| formula | symmetry | case | theory | remark | formation energy [eV/atom] |
|---|---|---|---|---|---|
| TaWV<sub>2</sub>S<sub>8</sub> | Pmm2, #25 | FM | r²SCAN+D3(BJ) | - | -1.10 |
| Sc<sub>6</sub>IrCo<sub>5</sub> | Cmmm, #65 | - | r2SCAN | doubtful | -0.47 |
| CdHg<sub>2</sub>Zn<sub>2</sub>Se<sub>5</sub> | R3m, #160 | - | LDA | - | -0.37 |
| CsInSnF6 | P312 | - | LDA | doubtful: it includes the strain energy of another functional's geometry | -2.58 |
| MgZrNi<sub>2</sub>Sb<sub>2</sub> | R3m, #160 | - | SevenNet-0 (machine-learned potential) | - | -0.59 |
| LiLa<sub>2</sub>TaO<sub>6</sub> | P2<sub>1</sub>/c, #14 | - | HSE06 | - | -3.24 |
| Cs<sub>2</sub>SeCl<sub>2</sub>Br<sub>4</sub> | I4/mmm, #139 | - | PBEsol | - | -1.19 |
| BaFeNiP2 | F222 | - | r2SCAN | - | -0.87 |
| Sc4Sb2SiP | P-3m1 | - | LDA | doubtful: it includes the strain energy of another functional's geometry | -0.99 |
| PtAu<sub>5</sub> | C2/m, #12 | - | SevenNet-0 (machine-learned potential) | - | 0.01 |
| WMo<sub>2</sub>Ni | R-3m, #166 | - | PBEsol | - | 0.33 |
| KCd<sub>2</sub>F<sub>5</sub> | Immm, #71 | - | PBEsol+D3 | doubtful: it includes the strain energy of another functional's geometry | -2.49 |